Simulation summary

formula & symmetry & system & functional & remark & surface energy [J/m2] \\
\hline
Cu2MnSiS4 & I-42m & (100) surface, 5.3 Å film & WC & doubtful: it includes the strain energy of another functional's geometry & 0.63 \\
LaRuIrP2 & P4/nmm & (100) surface, 6.3 Å film & PET-OMAD-S (machine-learned potential) & - & 1.40 \\
Ta4N5 & I4/m & (100) surface, 13.6 Å film & DFT-r2SCAN & - & 2.30 \\
vanadium tantalum oxide (VTaO$_{4}$) & P2$_{1}$/c, monoclinic & (001) surface, 5.0 Å slab & r2SCAN+D3(BJ) & doubtful: it includes the strain energy of another functional's geometry & 1.59 \\